| formula | space group | system | method | remark | result | experimental value |
|---|---|---|---|---|---|---|
| HfZrPtS6 | P3m1 | - | r²SCAN+D3(BJ) | - | formation energy from the elements -1.43 eV atom⁻¹ | - |
| Nb3C2 | P4/mbm | - | DFT-HSE06 | - | electronic DOS in a window of about ±0.2 eV centered on the Fermi energy 0.343 states/eV per atom | - |
| ordered Hg0.6Zn0.4Se0.4Te0.6 | Imm2 | - | DFT-HSE06 | - | theoretical VBM–CBM gap 0.35 eV | - |
| TiRuFeGe | F-43m | -1.5% uniaxial strain along [001] | DFT-HSE06 | - | theoretical VBM–CBM gap 1.24 eV | - |
| B2 RuAl | Pm-3m | - | DFT-HSE06 | - | electronic DOS in a window of about ±0.2 eV centered on the Fermi energy 0.632 states/eV per atom; average band velocity magnitude at EF 6.712 10⁵ m/s | - |
| ScPt2Al | P63/mmc | - | DFT-r2SCAN | - | atomic volume 17.0 Å3/atom | - |
| Cd2Pd3Si | R-3m | - | WC | - | electronic DOS in a window of about ±0.4 eV centered on the Fermi energy 0.287 states/eV per atom | - |
| Y2CuGa | Fm-3m | - | DFT-HSE06 | - | B0 70 GPa | - |
| Y2GeBrCl | C2/m | - | r²SCAN+D3(BJ) | - | atomic volume 27.7 Å3/atom | - |
| Ir2Cu2Ag | C2/m | - | PET-OMat-S (machine-learned potential) | - | formation energy from the elements 0.09 eV atom⁻¹ | - |
| ordered W0.5Mo0.5Te1.25S0.25Se0.5 | Pm | - | r²SCAN+rVV10 | - | average electron effective mass 0.87 m_e | - |
| Ti4NiAl | I422 | - | r²SCAN+rVV10 | - | atomic volume 15.7 Å3/atom | - |
| ZrS2 | R-3m | - | DFT (LDA) | - | frequency of the lowest Γ-point optical mode (negative values denote imaginary frequencies) 20.76 cm⁻¹ | - |
| AlB2 | P6/mmm | -1.2% uniaxial strain along [11-20] | DFT (LDA) | - | frequency of the lowest Γ-point optical mode (negative values denote imaginary frequencies) 302.5 cm⁻¹ | - |
| CsRb4AgO2Te | P4/mmm | - | r²SCAN+D4 | - | relative permittivity εr (electronic contribution, averaged over directions) 3.306; long-wavelength index of refraction (isotropic average) 1.818 | - |
| HgSb2 | P-3m1 | - | DFT-r2SCAN | - | theoretical VBM–CBM gap 0.00 eV | - |
| GeSi13 | R3m | - | LC-ωPBE | - | theoretical VBM–CBM gap 5.24 eV | - |
| ordered Mg0.6Cd0.4O | Immm | - | RS-DDH | - | theoretical minimum direct band gap 3.923 eV | - |
| Rb4AuCl3 | Pm-3m | - | DFT-PBEsol | - | εs 5.9 | - |
| ordered ZnSe0.4Te0.6 | R3m | - | Stillinger-Weber (force field) | - | elastic constant C44 22.98 GPa; Voigt-Reuss-Hill Poisson ratio ν_VRH 0.323; isotropic aggregate VP 4.403 km/s; polycrystalline shear wave velocity 2.253 km/s; Debye temperature from elastic constants 253.4 K | - |
| LuSb2O4Cl | P4/mmm | - | DFT-PBEsol | - | formation energy from the elements -2.08 eV atom⁻¹ | - |
| ordered KI0.25Cl0.25Br0.5 | I-4 | +2.25% biaxial strain in the (001) plane | DFT (LDA) | - | theoretical VBM–CBM gap 3.66 eV | - |
| VCoGe | P63/mmc | -0.8% biaxial strain in the (0001) plane | DFT-r2SCAN | - | atomic volume 12.1 Å3/atom | - |
| Ga4AlSb5 | R3m | - | DFT (LDA) | doubtful: it includes the strain energy of another functional's geometry | formation energy from the elements -0.12 eV atom⁻¹ | - |
| ZnH4O2Br2 | C2/m | - | DFT-PBEsol | - | formation energy from the elements -1.04 eV atom⁻¹ | ZnH4O2Br2 (phase not stated): formation enthalpy -224 kcal/mol (298.15 K) |
| Zr3Ag | Pm-3n | - | DFT-r2SCAN | - | electron-phonon resistivity at 300 K 64.7 μΩ·cm | - |
| AgPbP | R3m | - | DFT-HSE06 | - | theoretical VBM–CBM gap 0.89 eV | - |
| ScPtC2 | P4/nmm | on the lattice of ScCoC2 | r²SCAN+rVV10 | - | theoretical VBM–CBM gap 0.00 eV | - |
| LiNbO3-type ZnGeO3 | - | - | DFT-r2SCAN | - | formation energy from the elements -1.69 eV atom⁻¹ | - |
| Ta3Mo5 | Cmmm | - | DFT-r2SCAN | - | formation energy from the elements -0.17 eV atom⁻¹ | - |
| VSi4C5 | P3m1 | - | DFT-r2SCAN | - | net spin moment 0.10 μB per atom | - |
| CdAl4P4Se | R3m | - | DFT-PBEsol | without LO-TO splitting | highest phonon wavenumber at q = 0 (without LO–TO splitting) 449 cm⁻¹ | - |